compound; symmetry; system; method; remark; result
tetragonal Hf3Ru2Au; P4/mmm; -; GGA-PBEsol; -; formation energy -0.64 eV/atom
MgZn3Si4As8; P1; -; HSE; doubtful: it includes the strain energy of another functional's geometry; energy of mixing from MgSiAs2 and ZnSiAs2 in the Pna21 structure 5.881 meV/atom
monoclinic FrAgCu2Se2; C2/m; (010) plane strained biaxially by -2%; r²SCAN; -; volume 31.5 Å³/atom
tetragonal CaAu2GaAl; I-4m2; -; GGA-PBEsol; -; phonon-limited resistivity at 300 K 16.2 μΩ cm
rhombohedral YCoH6; R-3m; -; GGA-PBEsol; -; elastic Debye temperature 614.8 K
tetragonal Ba2Mg2As2O; I4/mmm; -; GGA-PBEsol; doubtful: the gap is so narrow that the bands may be inverted; hole mass (harmonic mean over directions) 0.366 m_e
orthorhombic ordered Hf0.5Ti0.5B2; Pmmm; -; HSE; -; volume 9.2 Å³/atom
BaSrNBr; R3m; -; r²SCAN; -; "lowest optical phonon at the zone centre (negative if imaginary) 76.56 cm⁻¹; mean lattice thermal conductivity at 300 K 2.892 W/(m K); lattice thermal conductivity across the c axis at 300 K 3.307 W/(m K); lattice thermal conductivity along the c axis at 300 K 2.062 W/(m K); mean lattice thermal conductivity at 300 K with a single isotope of each element 2.914 W/(m K)"